Compound; Symmetry; Theory; Result
Ag₂Mn₂GeS₆; No. 12; r²SCAN; "B/G ratio 2.06; longitudinal elastic wave velocity (v_l) 3.93 km/s; shear sound velocity 2.13 km/s; Debye sound velocity v_D 2.38 km/s; Debye temperature T_D 263 K; theoretical minimum κ_L 0.63 W/(m K)"
Y₂UO₆ (yttrium uranium oxide); No. 71; r2SCAN shifted to the HSE06 gap; "real part of the refractive index for E ∥ a at 589 nm 2.35; real part of the refractive index for E ∥ b at 589 nm 2.33; n_c(589 nm) 2.38"